Computed values

MgSnPBi (space group I212121) | PBEsol | bulk modulus B_0 42 GPa
ZrNiCdAl (space group P-6m2) | r²SCAN | heat of formation -0.26 eV atom⁻¹
actinium rhodium hydride AcRhH6 (space group R-3m) | HSE06 | computed energy gap 3.19 eV
Be3MgSeTe3 (space group R3m) | r²SCAN (remark: without LO-TO splitting) | maximum zone-center phonon frequency (no LO-TO splitting) 532 cm-1
CaMg2Cd3 intermetallic (space group P4/mmm) | r²SCAN | density 5.118 g/cc | average nearest-neighbor distance ⟨d_NN⟩ 3.058 Å | a 3.550 Å | lattice constant c 10.96 Å | average distance from the Cd site to its first coordination shell 3.266 Å
W2Mo4RuAg intermetallic (space group Pmmm) | vdW-DF2 (remark: doubtful: it includes the strain energy of another functional's geometry) | heat of formation 0.37 eV atom⁻¹
mercury tin arsenide HgSnAs2 (space group I-42d) | r²SCAN | a 6.148 Å | lattice constant c 12.08 Å | density 6.828 g/cc | average nearest-neighbor distance ⟨d_NN⟩ 2.640 Å | average distance from Hg to its 4 nearest neighbors 2.658 Å
titanium hafnium sulfide TiHfS4 (space group P-6m2) | PBEsol+DMFT | max. long-lived d moment (PM state) 0.055 μ_B | maximum instantaneous local moment of a d shell 1.437 μ_B